Simulation summary

We ran HSE06 on tetragonal TiSr2GeO6 [P4/mmm, tetragonal] and found that its calculated electronic band gap is 4.1 eV.

When monoclinic TiLi2S3 [C2/c, monoclinic] is calculated with r2SCAN+rVV10, the formation energy per atom is -1.5 eV/atom.

We ran r2SCAN+rVV10 on orthorhombic Sn2PtK2 [Cmmm, orthorhombic] and found that its integrated solar absorptance A_sol of an optically flat surface is 54 %, its quasi-static Q_LSPR (−ε1/ε2) at 633 nm is 0.39, its power reflection coefficient at 633 nm is 48 %, its visible light transmittance of a film 10 nm thick is 63 % and its difference in %R between polarizations (λ = 633 nm) is 35 points.

We ran r²SCAN on monoclinic Ga7In2Lu3O18 [Cm, monoclinic] and found that its average volume per atom is 12 Å³ per atom.